Calculated properties

potassium nitride (K<sub>2</sub>N) (Fmmm) was studied in optB86b-vdW (remark: the magnetic order is undecided), where its net magnetization equals 0.15 μ_B/atom.

Within anisotropic Eliashberg theory in r²SCAN, niobium beryllium carbide (Nb<sub>4</sub>Be<sub>2</sub>C<sub>5</sub>) (P-3m1) is found to have an anisotropic Eliashberg T<sub>c</sub> (r2SCAN) of 5.4 K.